First-principles data

formula & space group & case & theory & remark & result & observed \\
\hline
Zn$_{4}$Cd$_{2}$Se$_{3}$Te$_{3}$ & P3m1, #156 & - & DFT-HSE06 & - & ΔE$_{f}$ -0.68 eV per atom & - \\
MnNbAs & P$\bar{6}$2m, #189 & - & PBEsol+DMFT & not the ground state & largest paramagnetic-state d-shell local moment at long times 1.629 μB; maximum instantaneous local moment of a d shell 2.453 μB & - \\
In$_{2}$Ge$_{2}$O$_{7}$ (indium germanate) & C2/m, #12 & external pressure of 9 GPa & DFT-r2SCAN & doubtful & hole effective mass (harmonic mean over directions) 1.779 m_0 & - \\
delafossite CuScO$_{2}$ & R$\bar{3}$m, #166 & (0001) in-plane biaxial strain of +4.5%, no out-of-plane cell relaxation & r2SCAN-L & doubtful & hole effective mass (harmonic mean over directions) 1.142 m_0 & - \\
Mo$_{4}$SiGe & Pmc2$_{1}$, #26 & - & DFT-PBEsol & without LO-TO splitting & highest optical phonon frequency at Γ 356 cm-1 & - \\
UO$_{2}$Br & Cmcm, #63 & - & vdW-DF2 & - & net magnetization 0.25 μB per atom & - \\
In2Al5P6As & R3m & +1.5% biaxial strain in the (11-20) plane & DFT-r2SCAN & - & mean atomic volume 22.7 Å³/atom & - \\
InCuAu$_{2}$Co & P3m1, #156 & - & DFT-PBEsol & - & net magnetization 0.22 μB per atom & - \\
Cd3SbBr3 & Pm & - & DFT-r2SCAN & - & calculated bandgap 1.04 eV & - \\
VMoTe$_{4}$ & P$\bar{3}$m1, #164 & -2% (0001) biaxial strain & DFT-HSE06 & - & maximum atom-resolved spin moment 1.396 μB & - \\
L12 titanium trialuminide & - & +1.5% (001) biaxial strain & DFT (LDA) & - & calculated bandgap 0.00 eV & unstrained TiAl3 (phase not stated): band gap 0 eV (metallic, no gap) \\
InPt$_{6}$Sb & P4/mmm, #123 & - & TPSS & doubtful: it includes the strain energy of another functional's geometry & ΔE$_{f}$ -0.33 eV per atom & - \\